DFT results

formula, space group, method, remark, energy of formation [eV per atom]
PdNi3Si4, "Pm, monoclinic", MACE-MPA-0 (machine-learned potential), -, -0.50
ScAl3O6, R3, r2SCAN meta-GGA, -, -3.40
TaWCu6, "P-6m2, hexagonal", WC, doubtful: it includes the strain energy of another functional's geometry, 0.29
TiHfSi2, "Pmmm, orthorhombic", PET-MAD-S 1.6 (machine-learned potential), -, -0.46
HfZr2TaO8, "P-4m2, tetragonal", DFT (PBE), doubtful: it includes the strain energy of another functional's geometry, -3.17
BaZrTe3, "P6_3/mmc, hexagonal", DFT (PBE), -, -1.18
PtNiGeSi, "Pm, monoclinic", DFT (PBE), -, -0.46
ZrTiN, Pmn21, PET-OMAD-S (machine-learned potential), -, -1.42